Calculations on the recoil ejection of O from the surface of initially clean Ru(0001) with 5.3 O atoms added per nm² (outward normal impulse on an outermost oxygen atom bound to the surface via 3 ruthenium neighbors, recoil energy 5.67 eV, one trajectory in a 0.76 nm² simulation cell at 0 K) with r²SCAN molecular dynamics yield a magnetization integrated over the atomic spheres of the O at 6.82 fs of 0.00 μB, a magnetization integrated over the atomic spheres of the O at 15.82 fs of 0.95 μB, a magnetization integrated over the atomic spheres of the O at 29.09 fs of 1.24 μB, a magnetization integrated over the atomic spheres of the O at 43.62 fs of 1.38 μB and a magnetization integrated over the atomic spheres of the O at 64.62 fs of 1.45 μB.